DFT results

CrCo<sub>4</sub>Ga<sub>3</sub> [P4/mmm] | DFT (PBEsol) (remark: without LO-TO splitting) | highest-frequency Γ mode without LO–TO splitting 306 1/cm
CoMn2TiO6 [R3] | r2SCAN meta-GGA (remark: without LO-TO splitting) | highest-frequency Γ mode without LO–TO splitting 663 1/cm
Ta4ZnSnC2 [P-6m2] | PET-OMAD-S (machine-learned potential) (remark: without LO-TO splitting) | highest-frequency Γ mode without LO–TO splitting 670 1/cm
CoPt [P-3m1] | EAM (force field) (remark: without LO-TO splitting) | highest-frequency Γ mode without LO–TO splitting 298 1/cm